Simulation summary

With DFT-r2SCAN, we obtain for orthorhombic Ge2 Sc5 (Pmc2_1) a magnetic moment per atom of 0.00 μB per atom. With DFT-PBEsol, we obtain for LaFeCoP2 (I-4m2) a magnetic moment per atom of 0.00 μB per atom. Calculations on tetragonal C1 Mn4 Os2 Zn2 (P4/mmm) with DFT-r2SCAN yield a magnetic moment per atom of 1.45 μB per atom. Calculations on orthorhombic Fe5 Ga1 Mn2 N8 (Cmm2) with DFT-r2SCAN yield a magnetic moment per atom of 0.19 μB per atom. Calculations on rhombohedral Hg2 Pt3 Se2 (R-3m) with DFT-r2SCAN yield a magnetic moment per atom of 0.00 μB per atom. With DFT-r2SCAN, we obtain for orthorhombic Be2 Mg1 V1 (Pmm2) a magnetic moment per atom of 0.07 μB per atom. With DFT-r2SCAN, we obtain for NaLi7I8 (Fm-3m) a magnetic moment per atom of 0.00 μB per atom. With DFT-r2SCAN, we obtain for tetragonal Ni2 Pd3 (I4/mmm) a magnetic moment per atom of 0.57 μB per atom.